DFT results

Crystal	System	Functional	Remark	Isotropic component of the aluminum-27 hyperfine interaction [MHz]	²⁷Al dipolar hyperfine coupling b (A_∥ = a_iso + 2b) [MHz]
theta-Al2O3	V_Al-V_O pair, charge 0, spin 1/2, on the Al site with 4 O at a mean 1.77 Å and the O site with 3 Al at a mean 1.83 Å, about Cs symmetry, nucleus: Al with 4 O at 1.73 to 1.80 Å, 3.37 Å from the atom with the most spin, mean of 2 alike	HSE06	the isotropic part lacks core polarization	-0.51	0.48
w-AlN	V_Al-H_i pair, charge -1, spin 1/2, about Cs symmetry, nucleus: Al with 4 N at 1.87 to 1.93 Å, 1.87 Å from the atom with the most spin, mean of 2 alike	PBEsol on HSE06 geometries	the isotropic part lacks core polarization	-19.4	0.68